Simulation summary

crystal & symmetry & system & theory & remark & result \\
\hline
In4BP5 & I-4m2 & - & DFT-r2SCAN & - & polycrystalline transverse sound velocity 2.755 km/s; Debye temperature derived from elastic moduli 324.5 K \\
ordered CdSe₀.₅Te₀.₅ & Pmmn & - & DFT-PBEsol & - & volume 24.8 Å3/atom \\
IrMn3Ag2 & Pm & - & optB88-vdW & - & theoretical VBM–CBM gap 0.00 eV \\
Hg₂MgS₃ & Cc & - & DFT-r2SCAN & - & volume 24.9 Å3/atom \\
V3Pt5 & Cmmm & - & SevenNet-0 (machine-learned potential) & - & bulk elastic modulus 246 GPa \\
ordered InP₀.₂Sb₀.₈ & Cmmm & external pressure of 2 GPa & MS-PBEl & - & electronic density of states near the Fermi level (within about 0.2 eV) 0.469 states/eV per atom \\
NiAl₂ & I4₁/amd & - & MACE-MPA-0 (machine-learned potential) & - & volume 14.3 Å3/atom \\
Pb₃F₄Br₂ & P3̄m1 & - & CAM-B3LYP & - & theoretical VBM–CBM gap 7.18 eV \\
ordered Hf₀.₂₅Zr₀.₇₅Si₂ & Pm & - & BEEF-vdW & doubtful: it includes the strain energy of another functional's geometry & total energy with respect to the Cm-ordered phase 0.060 meV per atom \\
Zn₃SeTe₂ & C222 & (001) biaxial strain, ε = +0.75% & Stillinger-Weber (force field) & doubtful: it relaxed to a cell whose proportions differ from the given one's by over 8% & ΔE vs. the undeformed cell 0.631 meV per atom; direction-averaged in-plane stress σ_ip (positive for tension) 0.540 GPa \\
Ga₂V₃HfC₂ & P3m1 & - & DFT-r2SCAN & - & electronic density of states near the Fermi level (within about 0.2 eV) 0.514 states/eV per atom \\
HgSnS₂ & P3̄m1 & - & DFT-r2SCAN & without LO-TO splitting & highest Γ-point phonon frequency 348 cm-1 \\
Eu₂O₂Se & P3̄m1 & - & DFT-HSE06 & - & largest single-site spin moment (m_max) 5.914 μ_B \\
GaPt₂CaSi & P4/nmm & - & DFT-PBEsol & without LO-TO splitting & highest Γ-point phonon frequency 385 cm-1 \\
Ti3Ta2AlC2 & P3m1 & - & PBEsol+DMFT & - & theoretical VBM–CBM gap 0.00 eV \\
Ag₃Cu & Pm3̄m & - & WC & - & theoretical VBM–CBM gap 0.00 eV \\